Calculated properties

Task: estimate the MACE-MPA-0+D3(BJ) (machine-learned potential) result for PbZn2I6 (space group R3m, no. 160).
Answer: elastic constant C44 7.37 GPa and Poisson's ratio (Hill average) 0.299

Task: estimate the PBE result for L12 MgAg3.
Answer: elastic constant C44 42.50 GPa, Poisson's ratio (Hill average) 0.343, longitudinal speed of sound in a polycrystal 3.780 km/s, transverse speed of sound in a polycrystal 1.849 km/s and elastic Debye temperature 235.8 K

Task: estimate the PBE+D3(BJ) result for Zn2PCl (space group P3m1, no. 156).
Answer: elastic constant C44 8.31 GPa and Poisson's ratio (Hill average) 0.339

Task: estimate the r²SCAN+D3(BJ) result for sulfur diiodide (space group P4_2/mnm, no. 136).
Answer: elastic constant C44 0.09 GPa

Task: estimate the SevenNet-0 (machine-learned potential) result for Y2ScBiO6 (space group R3).
Answer: elastic constant C44 52.84 GPa, Poisson's ratio (Hill average) 0.342, longitudinal speed of sound in a polycrystal 5.767 km/s, transverse speed of sound in a polycrystal 2.828 km/s and elastic Debye temperature 386.1 K

Q: What does MACE-MPA-0 (machine-learned potential) give for HgAs2O6 (space group P-31m, no. 162)?
A: The elastic constant C44 is 16.96 GPa, the Poisson's ratio (Hill average) is 0.364, the longitudinal speed of sound in a polycrystal is 5.183 km/s, the transverse speed of sound in a polycrystal is 2.399 km/s and the elastic Debye temperature is 350.3 K.

Q: What does revPBE give for Li3Au (space group Fm-3m, no. 225)?
A: The elastic constant C44 is 27.74 GPa and the Poisson's ratio (Hill average) is 0.356.

Q: What does MACE-MPA-0 (machine-learned potential) give for CoPtNi (space group P3m1, no. 156)?
A: The elastic constant C44 is 87.90 GPa, the Poisson's ratio (Hill average) is 0.301, the longitudinal speed of sound in a polycrystal is 5.109 km/s, the transverse speed of sound in a polycrystal is 2.726 km/s and the elastic Debye temperature is 386.1 K.